First-principles data

r2SCAN+rVV10 gives CuNOF4 in C2/m a density of 3.45 g/cm³, an energy above competing phases of -32 meV/atom and a cohesive energy of 3.41 eV/atom. r2SCAN+U predicts that CoMn2O3 in P4_2/mmc has a volume of 15.7 Å³ per atom. r²SCAN gives CoPt3O6 in P2_1/m a density of 10.58 g/cm³, an energy above competing phases of 127 meV/atom, a cohesive energy of 4.56 eV/atom and a states at Fermi level of 0.06 per eV per atom. r²SCAN predicts that the (2 0 1) surface of Be3V2O8 in P-4 (remark: may be polar) has a surface energy of 0.77 J/m². r²SCAN predicts that Ti2Ni2Sn in P4/mbm has a volume of 14.7 Å³ per atom. r2SCAN+rVV10 gives ZnBe3Se4 in Pmn21 a volume of 18.3 Å³ per atom. perturbation theory (r2SCAN) gives YGeSbTe4 in Pnma (temperature: 900, bands: hse06, carriers: holes, doping: 19) an electronic permittivity, as AMSET was given it of 21.3. linear response in r2SCAN predicts that omega-Zr has an electron-phonon coupling λ of 0.56. Experiment gives Zr (P63/mmc) an electron–phonon coupling constant of 0.41 (empirical value).